First-principles data

Compound  Symmetry  System  Method  Bader charge of the As atom (defect charge +3) [e]  Bader charge of the As atom (defect charge +1) [e]
ordered inverse spinel dizinc stannate  P4<sub>1</sub>22  arsenic interstitial defect (As<sub>i</sub>)  r2SCAN meta-GGA  1.78  0.92